Task: estimate the HISS result for N on O's site in amorphous InGaZnO4 (at an O site originally bonded to In at 2.05 Å, In at 2.06 Å, In at 2.12 Å) (remark: a learned potential made the glass; not checked against measurements, and a related check on crystals missed; a single hole may be bound too weakly; one site in one model).
Answer: trap depth Ec − Et (0/-1) 0.76 eV and acceptor ionization energy (0/-1) 2.53 eV